Calculated properties

MnNi2Ga3 (space group P4/mmm), (110) surface, 7.7 Å film
functional: DFT (PBEsol)
workfunction: 4.75 eV

Heusler MgNi2In (space group Fm-3m), (110) surface, 8.6 Å film
functional: r2SCAN+rVV10
workfunction: 4.37 eV

SrLa2Sn2 (space group P4/mbm), (100) surface, 9.0 Å film
functional: DFT (PBEsol)
workfunction: 2.76 eV

Cu₄As (space group I4/m, No. 87), (110) surface plane, 4.1 Å slab
functional: r2SCAN meta-GGA
workfunction: 4.28 eV

SrPd2InSn (space group P4/nmm), (100) surface, 7.0 Å film
functional: vdW-DF-C09
workfunction: 3.42 eV

TaMoN₂ (space group P3̄m1, No. 164), (112̄0) surface plane, 8.6 Å slab
functional: DFT (PBEsol)
workfunction: 3.78 eV

Ti4NiAl7 (space group Immm), (001) surface, 6.0 Å film
functional: HSE06 hybrid DFT
workfunction: 4.40 eV

epsilon-Cu₃Sn (space group Pmmn, No. 59), (001) surface plane, 9.6 Å slab
functional: HSEsol
remark: doubtful
workfunction: 4.46 eV

La₄YGa₅ (space group P4/mmm, No. 123), (110) surface plane, 5.2 Å slab
functional: r2SCAN meta-GGA
workfunction: 2.80 eV

Ag13In2 (space group P-1), (100) surface, 9.9 Å film
functional: DFT (PBEsol)
workfunction: 4.36 eV

Sc4Au3Ge (space group R-3m), (10-10) surface, 6.8 Å film
functional: DFT (PBEsol)
workfunction: 3.52 eV

Mn₂Fe₂Co₃ (space group I4/mmm, No. 139), (001) surface plane, 9.9 Å slab
functional: r2SCAN meta-GGA
workfunction: 3.67 eV

CoTiRhSe4 (space group Cm), (010) surface, 8.7 Å film
functional: r2SCAN meta-GGA
remark: doubtful
workfunction: 5.28 eV

Sc₃Pd₂Zn₃ (space group P6̄2m, No. 189), (101̄0) surface plane, 11.9 Å slab
functional: DFT (PBEsol)
workfunction: 3.55 eV

ordered WGe₀.₅Si₁.₅ (space group Immm, No. 71), (010) surface plane, 11.9 Å slab
functional: r2SCAN meta-GGA
workfunction: 4.51 eV

Pd₈Al₂Sb (space group C2/m, No. 12), (100) surface plane, 13.2 Å slab
functional: r2SCAN meta-GGA
workfunction: 4.50 eV